compound	symmetry	case	method	electronic density of states near the Fermi level (within about 0.2 eV) [states/eV per atom]
Ni₂MoSi₃(112̄0)	R3m, no. 160	d_slab = 3.7 Å	HSE06	0.319